compound, symmetry, case, theory, remark, result
TaN, Fm-3m, "cleavage on the (100) plane, cut between atomic planes 2.20 Å apart, with Ta and N outermost on both sides", PBEsol on rescaled r²SCAN geometries, "not checked against measurements; may be of another magnetic state; in r2SCAN the structure is unstable, or nearly so, even before it's strained", unrelaxed work of separation (both surfaces combined) 3.90 J m⁻²; rigid-block cohesive strength estimated at the separation of maximum traction in r2SCAN 38.0 GPa
"HF/α-Al2O3(0001) adsorption system (0.7 molecules nm⁻², initially clean surface)", -, 1.37 nm² surface cell, r²SCAN+rVV10, -, "average Bader charge, before surface modification, on surface Al atoms that receive 1 added F 2.55 e; mean QTAIM (Bader) atomic charge of surface Al in the modified surface, 1 added F attached 2.59 e; initial mean bond distance to back-bonded O neighbours, intact bonds, for surface Al that takes up 1 added F 1.687 angstrom; average backbond length to O after the modification for surface Al bound to 1 of the added F (intact backbonds only) 1.774 angstrom"
"tetragonal (P42/nmc) ZrO2 with Al on 3.12% of the cation sites, Sc on 3.12% of the cation sites and compensating vacancies on 1.56% of the O sites", -, "stress-free, one quasi-random Zr30AlScO63 cell", r2SCAN meta-GGA, not checked against measurements, "minimum pseudocubic lattice parameter 5.083 angstrom; pseudocubic lattice parameter b_pc, with a_pc ≤ b_pc ≤ c_pc 5.084 angstrom; longest edge of the pseudocubic cell 5.201 angstrom"
surface formed by adsorbing HCl on bare rutile TiO2(110) at an areal density of 3.5 nm⁻², -, 1.15 nm² surface cell, r²SCAN+rVV10, "a rebuilt layer, which a real surface needn't reach; sensitive to the slab's thickness", "Bader charge state (average net charge) of newly added Cl attached to 1 Ti -0.60 e; r(Cl-Ti), average bond length for added Cl atoms bonded to 1 Ti 2.351 angstrom"
the gas-phase dissociation TaF(NH2) → TaF + NH2, -, -, ωB97M-V//ωB97X-D3(BJ), not checked against measurements; a ground state's spin is unsure, bond dissociation energy at 0 K 4.49 eV
InGaZnO4 in a low-density amorphous state at 4.75 g/cm³, -, "O atom (bonded to 1 In, 2 Ga and 1 Zn at 1.88 to 2.27 Å), defect-free, melt-quenched sample 5", LAK on r²SCAN geometries, such values missed their lab check; a learned potential made the glass, ¹⁷O quadrupole coupling constant (C_Q) -2.89 MHz
alpha-quartz SiO2, -, "N_O-H_i pair, charge +1, spin 1/2, about C1 symmetry, nucleus: O with 2 Si at 1.59 to 1.63 Å, 2.64 Å from the atom with the most spin", r²SCAN on HSE06 geometries, in a test radical the isotropic part was over 25% off the all-electron value, isotropic ¹⁷O HFCC -11.1 MHz; anisotropic part b of the ¹⁷O hyperfine interaction (A∥ = a_iso + 2b) -7.97 MHz
a-InGaZnO (In:Ga:Zn = 4:2:3), -, "O atom (bonded to 2 In and 1 Ga; 2.92 Å from the defect) at an O vacancy (charge 0; the missing O was bonded to 3 In; nearest metals In at 1.6 Å, In at 2.0 Å, In at 2.2 Å, Ga at 3.0 Å and Zn at 3.2 Å)", r2SCAN meta-GGA, not checked against measurements; a learned potential made the glass; with the core hole its sign may differ, O 1s BE shift (initial state only) vs. mean O BE of the defect-free film -0.41 eV; initial-state O 1s core-level shift (CLS) from the same atom's binding energy in the pristine structure -0.02 eV
bare Co(0001), -, "tetrakis(dimethylamido)hafnium adsorbed on a full inhibitor layer of 3-hexyne (bound by hexyne → C6H9* + ½ H2; 3.4 per nm²), less one molecule per cell,, 1.47 nm² cell", transition-state theory on rev-vdW-DF2//r²SCAN+rVV10, not checked against measurements; with estimated vibrations, base-10 logarithm of the rate constant for desorption of the intact molecule in s⁻¹ at 150 °C 12.0
wurtzite AlN, P63mc, "point defect N_Al, charge +1, spin 1/2, about Cs symmetry, nucleus: N with 1 N at 1.44 Å and 3 Al at 1.98 to 2.11 Å, 1.44 Å from the atom with the most spin", HSE06 hybrid DFT, -, ¹⁴N principal hyperfine coupling constant (smallest in magnitude) -3.09 MHz; principal component of A(¹⁴N) with the second-largest magnitude -3.90 MHz; largest-magnitude principal value of the ¹⁴N hyperfine tensor 8.91 MHz; core contribution to A_iso(¹⁴N) -2.70 MHz
Si–O bond scission via acidic hydrolysis with H3O⁺(aq) in the Si(OH)3–OB(OH)2 cluster model of borosilicate glass, -, "3 additional explicit water molecules, 1 M etchant, associative mechanism", LC-ωPBE-D3(BJ)/SMD//B3LYP-D4, "this method missed its lab check; the change with temperature is unreliable; probably too high, as the hydronium must stay beside the bond", "log₁₀(k_TST/s⁻¹) per bond (80 °C, [etchant] = 1 M) -1.6; log₁₀(k_TST/s⁻¹) per bond (160 °C, [etchant] = 1 M) -0.9"
AlSb, F-43m, point defect H_i, r²SCAN+rVV10 with HSE06 band edges, -, max. stable charge state q 1 e; lowest thermodynamically stable charge state -1 e
H2O on Si(110) terminated by one H atom per surface Si atom, -, "molecular adsorption, coverage 0.80 nm⁻²", ωB97M-V//r²SCAN+rVV10, not checked against measurements, adsorption energy (negative if bound) -0.14 eV
Mo, Im-3m, off-center H on Mo's site, r²SCAN + defect scattering theory, -, dρ_0/dc (c → 0) 5.68 μΩ cm per at.%
the aqueous cleavage of the Si-Ge bond of Si(OSiH3)2(GeH3)-GeH3 (a cluster model of SiGe under its native oxide) by F⁻, -, "3 further explicit waters, etchant at 1 mol/L, associative path", LC-ωPBE-D3(BJ)/SMD//B3LYP-D4, "this method missed its lab check; the change with temperature is unreliable; rough, as its top isn't a saddle; ωB97M-V's barriers for Ge and SiGe are far above those from measured etch rates", "log₁₀(k_TST/s⁻¹) per bond (80 °C, [etchant] = 1 M) 1.3"
a-InZnO (In:Zn = 1:1), -, "Zn atom (neighbours O at 1.91, 1.94, 2.03 and 2.03 Å; nearest metal Zn at 2.94 Å; 4.0 Å from the defect) at an O vacancy (charge +2; the missing O was bonded to 4 In; nearest metals In at 2.1 Å, In at 2.3 Å, In at 2.6 Å, In at 2.7 Å and Zn at 3.0 Å)", HSE06 on r²SCAN geometries, such values missed their lab check; a learned potential made the glass; includes a lasting rearrangement of the glass, C_Q(⁶⁷Zn) 35.2 MHz; asymmetry parameter of the nuclear quadrupole interaction 0.24
amorphous In-Ga-Zn oxide (In:Ga:Zn = 4:1:1), -, "In atom (neighbours O at 2.02, 2.11 and 2.21 Å; H at 1.75 Å; nearest metal In at 3.19 Å; 1.75 Å from the defect) at an O vacancy holding one H (charge -1; as H on metal; the missing O was bonded to 3 In and 1 Ga; nearest metals In at 2.2 Å, In at 2.2 Å, Ga at 2.6 Å, In at 2.9 Å and In at 3.0 Å)", r²SCAN ΔSCF, "not checked against measurements; a learned potential made the glass; metals trap two of the electrons, and in HSE06 such forms are almost never as stable as charge +1; includes a lasting rearrangement of the glass; without the cell's charged background, about 0.2 eV higher per unit of positive charge", In 3d binding energy relative to the average for indium in the defect-free film 0.21 eV
one Al atom on a free-standing octahedral (1T) ZrS2 monolayer missing one S atom from its upper face, -, -, HSE06+rVV10 on r²SCAN+rVV10 geometries, the same calculation in r2SCAN+rVV10 missed its lab check, "−ΔE_ads at the most stable site, relative to the free atom 2.79 eV; energy at the top of the pass-through barrier, relative to the atom far from the sheet -0.96 eV; energy at the most stable site relative to an adatom on the pristine sheet -0.56 eV; transition-state energy of through-layer migration, adatom on the pristine layer as reference 1.27 eV"
the gas-phase ion-pair formation e⁻ + 4-ClC6H4NH2 → C6H4Cl⁺ (SMILES Clc1cc[c]cc1) + NH2⁻ + e⁻, -, parent molecule: 4-chloroaniline, B2GP-PLYP-D3(BJ)//ωB97X-D3(BJ), not checked against measurements, thermochemical reaction threshold ΔE(0 K) 12.25 eV
gas-phase dissociative ionization e⁻ + RuCpMe → RuMe⁺ + Cp + 2 e⁻, -, -, r²SCAN-D4//ωB97X-D3(BJ), not checked against measurements; a ground state's spin is unsure, thermochemical reaction threshold ΔE(0 K) 11.25 eV
orthorhombic LaLuO3, -, -, r²SCAN+rVV10 with PBEsol's Born charges and ε∞, -, total (electronic + ionic) dielectric constant (at 0 K) 29
wurtzite GaN with Zn on 16.7% of the cation sites and Zr on 16.7% of the cation sites, -, "stress-free, one quasi-random Ga32Zn8Zr8N48 cell", DFT-LDA, not checked against measurements, square of the thickness-mode electromechanical coupling factor k_t 9.2 %
wurtzite GaN, P63mc, "K on Ga's site, net spin 2 μB at charge 0 and 1 μB at charge -1", DD-r²SCAN + one-dimensional multiphonon theory with HSE06 coupling, "the spin is unsure; from an extrapolated curve; other routes probably dominate; such values missed their lab check badly, and real capture can be far faster", "direct multiphonon-emission cross section for valence-band hole capture at room temperature, q = -1 4.6e-17 cm²"
LiTaO3, R3c, "LiNbO3 structure, under uniaxial tensile stress along [10-11]", r2SCAN meta-GGA, -, lateral strain ε_lat parallel to [-12-10] at 1% axial extension -0.3 %; lateral strain ε_lat parallel to [-12-10] at 2.5% axial extension -0.7 %; lateral strain ε_lat parallel to [-12-10] at 5% axial extension -1.2 %; lateral strain ε_lat parallel to [-12-10] at 7.5% axial extension -1.5 %; lateral strain ε_lat parallel to [-12-10] at 8.8% axial extension -1.6 %; lateral strain ε_lat parallel to [-12-10] at 10% axial extension -1.7 %